Computed values

crystal  symmetry  case  method  DOS within ~0.2 eV of E<sub>F</sub> [states/eV per atom]
VTaC2  -  (100) film, about 13 Å thick, with Nb for the outermost V  r2SCAN  0.370
Au<sub>4</sub>InSc<sub>5</sub>  #123  -  LDA  0.829